orthorhombic GeSiO4(010) slab (Cmmm, #65), 12.3 Å thick film by DFT (PBE) (remark: doubtful: it includes the strain energy of another functional's geometry) -> surface energy γ 0.87 J/m²
orthorhombic Rb2Se3(110) slab (Cmc21, #36), 12.5 Å thick film by PET-OMAD-S (machine-learned potential) -> surface energy γ 0.17 J/m²
zinc-blende CdS(110) slab (F-43m, #216), 6.2 Å thick film by r2SCAN meta-GGA -> surface energy γ 0.49 J/m²
cubic AlN(110) slab (Fm-3m, #225), 7.2 Å thick film by PET-OMat-S (machine-learned potential) -> surface energy γ 3.13 J/m²
cubic AlSb(110) slab (F-43m, #216), 6.5 Å thick film by DFT (PBE) -> surface energy γ 0.57 J/m²
trigonal RuCoNi(11-20) slab (P3m1, #156), 5.1 Å thick film by DFT (PBEsol) -> surface energy γ 2.82 J/m²
orthorhombic TiNb2CN2(010) slab (Imm2, #44), 6.5 Å thick film by DFT (PBEsol) -> surface energy γ 1.65 J/m²
rhombohedral HgZnS2(11-20) slab (R3m, #160), 5.9 Å thick film by AM05 -> surface energy γ 0.37 J/m²
tetragonal AgNiIn(100) slab (I4mm, #107), 9.4 Å thick film by RPBE -> surface energy γ 0.68 J/m²
rhombohedral InBP2(11-20) slab (R3m, #160), 7.3 Å thick film by optB86b-vdW (remark: doubtful: it includes the strain energy of another functional's geometry) -> surface energy γ 0.33 J/m²
monoclinic RuRhO4(001) slab (P21/c, #14), 7.7 Å thick film by r2SCAN+rVV10 (remark: doubtful: it includes the strain energy of another functional's geometry) -> surface energy γ 1.88 J/m²
orthorhombic CoCuAl2(010) slab (Cmmm, #65), 9.8 Å thick film by EAM (force field) -> surface energy γ 1.28 J/m²
Nb2CSb MAX phase(11-20) slab, 5.0 Å thick film by r2SCAN+SOC (remark: doubtful: it includes the strain energy of another functional's geometry) -> surface energy γ 1.84 J/m²
monoclinic In2Al2BAs5(010) slab (Cm, #8), 7.9 Å thick film by PBEsol+D3(BJ) (remark: doubtful: it includes the strain energy of another functional's geometry) -> surface energy γ 0.87 J/m²
wurtzite ZnTe(10-10) slab, 3.7 Å thick film by SevenNet-0 (machine-learned potential) -> surface energy γ 0.14 J/m² [experiment: ZnTe (F-43m): surface energy 0.56 J/m² ((110) face, fracture energy, fracture experiments)]
rock-salt TiN(110) slab (Fm-3m, #225), 10.4 Å thick film by DFT-LDA (remark: doubtful: it includes the strain energy of another functional's geometry) -> surface energy γ 3.23 J/m²